Q: What does DFT-r2SCAN give for substitutional Mn on the Ga site adjacent to substitutional B on the Ga site in α-gallium(III) nitride (charge +2, Cs symmetry, local vibrational mode: the 8th highest of 8 found about its light atoms, in a phonon gap) (remark: its lab check passed, but had no case like this)?
A: The Δω_harm (¹¹B→¹⁰B at defect B) is 4.5 1/cm.

Q: What does r²SCAN ΔSCF on r²SCAN+rVV10 geometries give for a C atom (in C5HF6O2; bonded to O and 2 C; one of 2 alike) of reacted hexafluoroacetylacetone (enol) (split into C5HF6O2 (on In and Zn) and H (on O)) on clean amorphous InGaZnO4 (at a coverage of 0.86/nm²) (remark: not checked against measurements; one small patch, and a learned potential made the glass; other products may be lower)?
A: The initial-state part of the C 1s shift (relative to C bonded to O and 2 C in gaseous Hhfac, a mean over 2 such atoms) is 0.75 eV.